Computed values

Within GFN1-xTB (tight binding), rhombohedral GeSi4 (R3m) (+1% biaxial strain in the (10-10) plane) is found to have a hole mass (harmonic mean over directions) of 0.276 m_e, an energy relative to the unstrained cell of 2.202 meV/atom and a mean in-plane stress, positive in tension of 1.552 GPa. Ag2MgHgAs2S6 (P1) was studied in DFT (LDA), where its hole mass (harmonic mean over directions) equals 0.687 m_e. Cd5ZnS6 (R3) (-3% biaxial strain in the (0001) plane) was studied in DFT-PBEsol, where its hole mass (harmonic mean over directions) equals 0.339 m_e and its mean in-plane stress, positive in tension equals -3.175 GPa. Within GLLB-SC, Mg3Zn2CdS3Se3 (P31m) is found to have a hole mass (harmonic mean over directions) of 0.414 m_e. LaBiSc2O6 (P-3m1) was studied in DFT-PBEsol, where its hole mass (harmonic mean over directions) equals 1.560 m_e. Within DFT-PBEsol, orthorhombic Mg2Cd2SSeTe2 (Pmm2) (-0.5% biaxial strain in the (001) plane) is found to have a hole mass (harmonic mean over directions) of 0.293 m_e. Mo2SSe3 (Imm2) (+2% biaxial strain in the (010) plane) was studied in r2SCAN+D3(BJ), where its hole mass (harmonic mean over directions) equals 0.757 m_e. monoclinic Cd3Zn2S3Se2 (Cm) was studied in DFT-PBEsol, where its hole mass (harmonic mean over directions) equals 0.249 m_e. Within revPBE+D3, SnZnO2 (P4mm) (remark: doubtful) is found to have a hole mass (harmonic mean over directions) of 1.031 m_e. monoclinic Zn2As2O7 (C2/m) was studied in DFT (r2SCAN), where its hole mass (harmonic mean over directions) equals 1.811 m_e. alpha-cristobalite GeO2 was studied in DFT (LDA), where its hole mass (harmonic mean over directions) equals 2.303 m_e. Sn2Ge3SiN8 (Cm) was studied in DFT-PBEsol, where its hole mass (harmonic mean over directions) equals 0.831 m_e, its shear modulus (Hill average) equals 133.1 GPa and its Young's modulus (Hill average) equals 330.8 GPa. Within optB88-vdW, rhombohedral Ba2BiTaO6 (R-3) (-1% uniaxial strain along [0001]) (remark: doubtful) is found to have a hole mass (harmonic mean over directions) of 0.440 m_e. Within rev-vdW-DF2, YAl5N6 (C2/m) is found to have a hole mass (harmonic mean over directions) of 0.503 m_e. Within PW91, orthorhombic CaAl2HfO6 (Imm2) is found to have a hole mass (harmonic mean over directions) of 1.171 m_e. monoclinic LaY5Al2O12 (Cm) was studied in DFT-PBE (remark: doubtful), where its hole mass (harmonic mean over directions) equals 1.931 m_e. Within DFT (LDA), orthorhombic ScPb2SbO6 (Imm2) (-2.4% biaxial strain in the (100) plane, other dimensions held) is found to have a hole mass (harmonic mean over directions) of 0.563 m_e, an energy relative to the unstrained cell of 15.59 meV/atom and a mean in-plane stress, positive in tension of -8.466 GPa. Within TPSS, HfZrO4 (I41/a) (+2% biaxial strain in the (001) plane) (remark: doubtful) is found to have a hole mass (harmonic mean over directions) of 1.391 m_e. Within DFT-PBEsol, monoclinic SnGe3Te4 (Cm) (+1.2% biaxial strain in the (001) plane) (remark: doubtful: the gap is so narrow that the bands may be inverted) is found to have a hole mass (harmonic mean over directions) of 0.070 m_e. cubic ZrSiO4 (F-43m) was studied in DFT (LDA) (remark: doubtful), where its hole mass (harmonic mean over directions) equals 1.968 m_e. ZnAlGaSe4 (I-4) was studied in DFT-PBEsol, where its hole mass (harmonic mean over directions) equals 0.334 m_e. cubic K2SeBr6 (Fm-3m) was studied in DFT (r2SCAN) (remark: doubtful), where its hole mass (harmonic mean over directions) equals 1.075 m_e. Within DFT-PBEsol, monoclinic Al3B5N8 (Cm) (+2% uniaxial strain along [100], other dimensions held) (remark: doubtful) is found to have a hole mass (harmonic mean over directions) of 0.760 m_e. tetragonal YNbO4 (P-4m2) (at 8 GPa) was studied in DFT-PBEsol, where its hole mass (harmonic mean over directions) equals 1.376 m_e.